Simulation summary

Q: What does r²SCAN+rVV10 give for the reaction O-H* + O-SiCl3* → (O)2SiCl2* + HCl (later ligand exchange; following O-H* + SiCl4 → O-SiCl3* + HCl; the grafted Si is bonded to one O of the surface) on a-SiO2 surface, OH coverage 4.1 nm⁻² (cell cross-section 1.45 nm² parallel to the surface) (remark: one patch of a glass that a learned potential made)?
A: The d(Si-O) of the new bond, product is 1.64 angstrom and the d(H-O) of the new bond, product is 0.97 angstrom.